Calculated properties

compound	symmetry	case	functional	remark	result
the gas-phase reaction TeF2 + NH3 → TeF(NH2) + HF	-	-	PBE0-D3(BJ)	-	absolute value of the TS imaginary frequency 385 1/cm; breaking N-H bond length in the transition state 1.353 Å; breaking Te-F bond length in the transition state 2.413 Å; length of the incipient F-H bond at the first-order saddle point 1.066 Å; length of the incipient Te-N bond at the first-order saddle point 2.142 Å
bare Cu(111)	-	reaction MoCl3* → MoCl2* + Cl* (further dissociation; following MoCl5 → MoCl4* + Cl* and then MoCl4* → MoCl3* + Cl*; the grafted Mo is bonded to four Cu of the surface), 0.88 nm² cell	RPBE//r2SCAN+rVV10	not checked against measurements	reaction energy ΔE 0.37 eV; best-site reaction energy to the product, among the sites sampled 0.23 eV
Si3N4/Si(001)	-	N atom (bonded to 3 Si at 1.76 to 1.80 Å; 0.4 Å into the Si from the interface) in a stack	PBEsol ΔSCF on HSE06 geometries	atoms' shifts narrowly missed their lab check; one small model of the interface; includes this model's interface dipole	N 1s chemical shift from the average binding energy in the bulk-like region of the amorphous Si3N4 -0.31 eV; initial-state contribution to the N 1s core-level shift relative to the mean line inside the amorphous Si3N4 0.31 eV; core-hole screening contribution to the N 1s shift with respect to the average line in the interior of the amorphous Si3N4 -0.62 eV
clean TiN(100)	-	surface Ti atom (bonded to 5 N, and to O of the adsorbate; 0.1 Å below the adsorbate-free surface's top heavy atom) beside intact adsorbed SiMe3(OEt), surface coverage 0.86 nm⁻²	r2SCAN+rVV10	-	shortest Ti–N bond length 2.06 Å; largest bonded Ti–N distance 2.13 Å; surface–adsorbate Ti–O bond length 2.40 Å
SiMe3(NMe2) adsorbed on bare amorphous InGaZnO4	-	molecular adsorption, coverage 0.86 nm⁻²	ωB97M-V//r2SCAN+rVV10	not checked against measurements; one small patch, and a learned potential made the glass	electronic adsorption energy ΔE_ads, exothermic negative -2.01 eV
amorphous In-Ga-Zn oxide (In:Ga:Zn = 1:3:2)	-	random O atom, defect-free	r2SCAN with a full core hole	such values missed their lab check; a learned potential made the glass	photon energy at which the O K-edge cross-section first reaches 0.25 Mb, averaged over the 3 sites bonded to 2 In and 1 Ga (1 eV broadening, calibrated to the measured ZnO peak) 531.45 eV; O K-edge XAS onset energy averaged over the 3 sites coordinated by 1 In, 1 Ga and 1 Zn (at a cross section of 0.25 Mb, broadened by 1 eV, aligned to the experimental ZnO peak) 531.96 eV; O K-edge XAS centroid (528–548 eV, 1 eV broadening, calibrated to the measured ZnO peak, averaged over 32 sites) 538.66 eV; normalized first moment of the O K-edge XAS over 528–548 eV (1 eV broadening, energy axis aligned to the experimental ZnO peak, lowest of 32 sites) 538.20 eV; O K-edge XANES centroid energy (max. of 32 sites, range 528–548 eV, broadening 1 eV, calibrated to the expt. ZnO peak) 539.36 eV; 1σ spread of the O K-edge absorption centroid over 32 sites 0.27 eV
baddeleyite-type hafnium oxide	-	Ba_Hf defect, N↑ − N↓ equivalent to 0 μB at q = 0 and 1 μB at q = -1	DD-r2SCAN	one charge is never the lowest (negative U); from an extrapolated curve; such values missed their lab check	structural relaxation energy of the q = 0 state from the atomic positions of the q = -1 state 2.64 eV; Huang–Rhys factor in charge state 0, starting from the geometry of charge state -1 53
reaction cymene* + O* → cyclo[C(C(CH3)2)CHCHC(CH3)CHCH]* + OH* on Ru(10-11)	-	cymene: p-cymene	optB88-vdW//rev-vdW-DF2	the same calculation in rev-vdW-DF2 missed its lab check; the barrier may be too low, as DFT didn't follow the whole path	activation energy relative to the separately adsorbed reactants 1.25 eV
zinc-blende aluminum arsenide	F-43m, No. 216	Si_i defect, 1E20 defects/cc, defect charge +2, free-carrier scattering off	r2SCAN + T-matrix and Boltzmann transport	this method missed its lab check on dopants that give free carriers; the defect's scattering is probably a little low	mean phonon-defect scattering rate at 0.5 THz (force-constant perturbation only) 0.046 ns⁻¹; mean phonon-defect scattering rate at 1 THz (force-constant perturbation only) 1.2 ns⁻¹; mean phonon-defect scattering rate at 1.5 THz (force-constant perturbation only) 28 ns⁻¹; mean phonon-defect scattering rate at 2 THz (force-constant perturbation only) 190 ns⁻¹; mean phonon-defect scattering rate at 3 THz (force-constant perturbation only) 89 ns⁻¹; mean phonon-defect scattering rate at 4 THz (force-constant perturbation only) 73 ns⁻¹
P substituting for one Ni atom 5.2 Å beneath the (100) surface of ferromagnetic Ni	-	-	r2SCAN+rVV10 on rescaled rev-vdW-DF2 geometries	the same calculation in rev-vdW-DF2 missed its lab check on pure metals	ΔE for host + PH3(g) → host with P replacing one Ni + 3/2 H2(g) + Ni(s, ferromagnetic) -1.12 eV
isolated neutral Mg–Mn atom pair	-	lowest-energy state found, μ > 0 for Mn(δ+) polarity	scalar-relativistic r2SCAN	-	dipole at 1 Å internuclear separation 1.96 D; dipole at 1.1 Å internuclear separation -0.40 D; dipole at 1.2 Å internuclear separation 3.02 D; dipole at 1.3 Å internuclear separation 0.26 D; dipole at 1.4 Å internuclear separation 0.06 D; dipole at 1.5 Å internuclear separation 0.24 D
wurtzite Al0.67Sc0.33N containing 4.17 at.% yttrium relative to total cations	-	fully relaxed, single Al30Sc16Y2N48 SQS, single domain	HSE06	not checked against measurements	piezoelectric modulus e33 2.63 C m⁻²; piezoelectric modulus e31 -0.74 C m⁻²; piezoelectric modulus e15 -0.23 C m⁻²; e31,f piezoelectric coefficient of a substrate-clamped film -2.54 C m⁻²
Ir/Ir(111), single adatom at an A-type step with alternating Ir and In edge atoms	-	-	transition-state theory on r2SCAN+rVV10	this method missed its lab check on barriers; the adatom is metastable, as it's lower once it enters or rearranges the surface; the added element's arrangement is assumed; the prefactor is assumed, and may be tenfold off; only a scale, as the barrier is under 3 kT	rate constant k(250 °C) per path for descent of the step by the exchange mechanism 2.4e+11 s⁻¹; rate constant k(400 °C) per path for descent of the step by the exchange mechanism 4.1e+11 s⁻¹
c-silicon	-	Ta_i defect, charge +1, spin 1, about C3v symmetry, nucleus: Si with 4 Si at 2.34 to 2.35 Å, 4.54 Å from the atom with the most spin, mean of 6 alike	PBEsol on HSE06 geometries	the ground state is unsure; sensitive to the k-mesh; the isotropic part lacks core polarization	isotropic hyperfine constant a(²⁹Si) -7.02 MHz; axial spin-dipolar term b of the ²⁹Si A-tensor (A∥ = a_iso + 2b) -0.20 MHz
gaseous RhF	-	name: rhodium monofluoride	r2SCAN-D4//ωB97X-D3(BJ)	not checked against measurements; a ground state's spin is unsure; an electronic state is unsure; not a one-electron transition, so may not be a spectrum's first strong band	E(neutral) − E(anion) at the anion's equilibrium geometry 1.57 eV
gas-phase reaction ZnMe(NHEt) → ZnMe(NH2) + C2H4	-	-	PBE0-D3(BJ)	-	absolute value of the TS imaginary frequency 1157 1/cm; breaking C-H bond length in the transition state 1.698 Å; breaking N-C bond length in the transition state 1.556 Å; length of the incipient N-H bond at the first-order saddle point 1.156 Å
single layer of SnS-type GeSe	-	at -2% strain along the armchair axis with the other axis held, in a form with the polar displacement turned along the zigzag axis, on the polar form's lattice	LDA	not checked against measurements	E − E_polar 4.12 meV per 4-atom cell
substitutional Ag on the Mo site in freestanding 2H-MoS2 monolayer	-	-	r2SCAN+rVV10	not checked against measurements	defect formation energy at q = 0 with bulk fcc Ag and bcc Mo reservoirs 6.97 eV
the gas-phase dissociative ionization e⁻ + CoF(OH) → Co(OH)⁺ + F + 2 e⁻	-	-	B2GP-PLYP-D3(BJ)//ωB97X-D3(BJ)	not checked against measurements; an electronic state is unsure	thermochemical reaction threshold ΔE(0 K) 13.34 eV
Si2=N• dangling bond near the Si3N4/polar Al0.25Ga0.75N interfaces	-	5.2 Å into the amorphous Si3N4 from interface 1, the metal face, (0001), of Al0.25Ga0.75N against Si3N4, total charge +1, reaction: N-H + H on an anion → bare N + H2	r²SCAN	one path at one site in one model; the bonds that change differ from those named; not checked against measurements	reaction energy ΔE_r (E_FS − E_IS) 3.70 eV
electron-attachment-induced cleavage of vapor-phase MoOF3 into neutral MoF3 and the atomic oxygen anion	-	-	PBE0-D3(BJ)//ωB97X-D3(BJ)	not checked against measurements	thermochemical reaction threshold ΔE(0 K) 4.42 eV
bare W(110)	-	reaction Si(OH)(OtBu)3 → C12H27O4Si* + H* (by C-H scission; Si(OH)(OtBu)3 = tris(tert-butoxy)(hydroxy)silane), 1.13 nm² cell, gas at 10 Pa	transition-state theory on optB88-vdW//r2SCAN+rVV10	r2SCAN+rVV10 missed its lab check on sticking probabilities; assumes that the H is carried off; crowded by its periodic images; the adsorbed molecule has a nearly broken bond; with estimated vibrations	log10 of the site-normalized net reaction rate in s⁻¹ at 150 °C, with competing channels neglected 4.2; log10 of the site-normalized net reaction rate in s⁻¹ at 250 °C, with competing channels neglected 4.2; log10 of the site-normalized net reaction rate in s⁻¹ at 350 °C, with competing channels neglected 4.1; log10 of the site-normalized net reaction rate in s⁻¹ at 450 °C, with competing channels neglected 3.8
methylated a-SiO2 slab modeling SiOCH, bearing 2.8 Si-CH3 groups and 1.4 OH groups per nm²	-	tricarbonyl(trimethylenemethane)ruthenium adsorbed on a full inhibitor layer of butyl(dimethylamino)dimethylsilane (bound by SiMe2(nBu)(NMe2) + H* → SiC6H15* + C2H7N; 0.7 per nm²), 1.45 nm² of surface per supercell	r2SCAN+rVV10	not checked against measurements; one patch of a glass that a learned potential made; the slab may have a lower form	ΔE_ads for the molecularly adsorbed state (negative = stable) -0.64 eV
silicon-rich a-SiN:H ([H] = 13 at.%, cell composition Si52N56H16)	-	reaction Si-N + H2 → Si-H + H-N of one molecule with one Si-N bond, at one 1.79 Å bond picked for a low product, with the attacked Si bonded to 3 N and 1 Si, and the leaving N to 3 Si at angles of 111° and 128° to the bond	transition-state theory on r2SCAN+rVV10	not checked against measurements; the glass is a bond-switching model; no tunnelling or back reaction	log10 prefactor (s⁻¹, incl. ZPE term, 25 °C) 12.9; common logarithm of the rate constant in s⁻¹ at T = 400 °C, given a molecule neighboring the bond -0.2; log10 of the reaction rate per bond in s⁻¹ at 400 °C, in equilibrium with the gas at 1 bar -7.6; log10 prefactor (s⁻¹, incl. ZPE term, 400 °C) 12.5; common logarithm of the rate constant in s⁻¹ at T = 900 °C, given a molecule neighboring the bond 5.0; log10 of the reaction rate per bond in s⁻¹ at 900 °C, in equilibrium with the gas at 1 bar -1.6
orthorhombic-phase (100) Hf0.5Zr0.5O2 on top of a-SiO2	-	Si atom (bonded to 4 O at 1.61 to 1.74 Å and 1 H at 1.62 Å; bonded to the added H; 0.5 Å into the amorphous SiO2 from the interface) at interstitial H (charge -1; 0.4 Å into the amorphous SiO2 from the interface) in a stack	PBEsol ΔSCF on HSE06 geometries	atoms' shifts narrowly missed their lab check; one small model of the interface; the alloy is an ordered stand-in; the frozen core made Si's shifts 12% too large in test molecules	Si 2p BE shift vs. the same atom without the defect -0.66 eV; initial-state contribution to the Si 2p core-level shift relative to the same atom without the defect -0.42 eV; final-state (screening) contribution to the Si 2p binding energy shift relative to the same atom in the defect-free structure -0.24 eV
TiBr4 on the bare CoSi2(111) surface, terminated by a complete Si-Co-Si trilayer	-	molecular adsorption, coverage 0.91 nm⁻²	r2SCAN+rVV10	partly dissociated, with a bond stretched by over 18%; at best metastable, as a reacted form is lower in r2SCAN+rVV10	shortest Ti(adsorbate)-Si(surface) bond length 2.87 Å; shortest Br(adsorbate)-Co(surface) bond length 2.61 Å; shortest Br(adsorbate)-Si(surface) bond length 2.45 Å; shortest Ti(adsorbate)-Co(surface) bond length 2.38 Å; largest change in Br–Ti bond distance upon adsorption 0.575 Å
InCl3 adsorbed on the hydroxylated (0001) surface of α-Al2O3, with 15.3 bridging OH groups per nm²	-	molecular adsorption, coverage 0.73 nm⁻²	r2SCAN+rVV10	not checked against measurements; counts from the monomer, though the vapour can be largely dimers	electronic adsorption energy ΔE_ads, exothermic negative -2.54 eV
clean c-TaN(100) with a distorted structure	-	O atom (bonded to H and O; donating an H bond to N) of intact adsorbed H2O2, surface coverage 0.65 nm⁻²	r2SCAN on r2SCAN+rVV10 geometries	the thin slab distorts; the surface is metastable, as it has a lower form; at best metastable, as a reacted form is lower	Bader atomic charge q(O) in the electronic ground state -0.60 e; atoms-in-molecules (AIM) charge on O with the core vacancy present and its charge counted -0.56 e; gain in QTAIM electron population of the adsorbate due to the core hole (exaggerates the charge transfer) 1.02
product complex of the vapor-phase ligand redistribution InCl3 + AlH(CH3)2 → InHCl2 + Al(CH3)2Cl	-	spin singlet	ωB97X-D3(BJ)	-	molar entropy at 298 K and 1 bar referenced to the isolated reactants -172.9 J/(mol K); Cl···Al separation in the additional bonding contact between the reactants 2.32 Å; bond order (Mayer) of the additional Cl···Al bonding interaction between the reactants 0.63; sum of Hirshfeld charges on the atoms of the first reactant 0.02 e
a Si dangling bond (backed by three O) near the interface of SiO2 on Si(001) (model 3)	-	3.6 Å into the amorphous SiO2 from interface 2, total charge 0, reaction: Si-H + H′2 → Si-H′ + HH′	RPBE	one path at one site in one model; the same calculation in HSE06 missed its lab check	initial-state energy relative to the isolated neutral passivated site and gas-phase H2 0.63 eV; relative energy of the transition structure (zero: neutral passivated defect alone + gaseous H2) 2.82 eV; relative energy of the final state (zero = neutral passivated site alone + H2 gas) 0.12 eV
zinc-blende indium phosphide	-	Al_In-V_In associate, in the lowest-energy configuration along its migration path	HSE06	the same calculation in r2SCAN missed its lab check	lowest principal elastic dipole moment at charge -3 and E_F = E_v (positive sign: defect expands the lattice) -13.5 eV; intermediate principal value of the elastic dipole tensor (positive = expansive) for charge state -3, Fermi level at the VBM -13.1 eV; largest eigenvalue of the defect force-dipole tensor at charge -3, with the Fermi level at the valence band edge (positive when the defect expands the lattice) -11.9 eV
benzotriazole adsorbed on bare Co(0001)	-	molecular adsorption, coverage 1.19 nm⁻²	rev-vdW-DF2	the same calculation in r2SCAN+rVV10 missed its lab check	electronic adsorption energy ΔE_ads, exothermic negative -1.71 eV